Calculated properties

According to RPBE, Cu substitution for Al at the coincidence-lattice interface between IrAl(110) and O-terminated α-quartz SiO2(0001) (one solute atom per 1.27 nm², matched at 10:6 surface cells, rotated by 0°, SiO2 strained by 1.4% and -0.6%) (remark: not checked against measurements; an idealized interface, with no sites tried inside the SiO2; the partner has distorted) has an E_seg at the most stable segregation site, relative to a substitutional site in bulk IrAl (negative if bound) of 0.66 eV.
According to GGA-PBEsol, zirconium atom replacing aluminum at the Σ3 [1-10](111) symmetric tilt grain boundary in IrAl of CsCl type (one solute atom per 0.62 nm²) (remark: not checked against measurements) has an E_seg at the most stable segregation site, relative to a substitutional site in bulk IrAl (negative if bound) of -2.24 eV.